Calculated properties

With r2SCAN meta-GGA, we obtain for SnV2O6 (space group P-31m) a magnetic moment at the V site of 0.77 μ_B.

With r²SCAN+U, we obtain for Cs2LiTiF6 (space group C2/m) a magnetic moment at the Ti site of 0.71 μ_B.

With r2SCAN meta-GGA, we obtain for Zr4FeGa (space group P4/mcc) a magnetic moment at the Zr site of -0.15 μ_B and a magnetic moment at the Fe site of 2.29 μ_B.

With r²SCAN+U, we obtain for CuUF6 (space group P-1) a magnetic moment at the Cu site of -0.70 μ_B and a magnetic moment at the U site of 1.53 μ_B.

With r²SCAN+rVV10, we obtain for AgOsCl2F6 (space group Cmmm) a magnetic moment at the Os site of 1.40 μ_B.

Calculations on Pb2MnUO6 (space group C2/m) with r²SCAN+U yield a magnetic moment at the Mn site of 4.22 μ_B and a magnetic moment at the U site of 0.16 μ_B.

Calculations on VSbS3 (space group Pnma) with r²SCAN+rVV10 yield a magnetic moment at the V site of 1.69 μ_B.

With r²SCAN+rVV10, we obtain for Ag3TcCl8 (space group C222) a magnetic moment at the Tc site of 1.96 μ_B.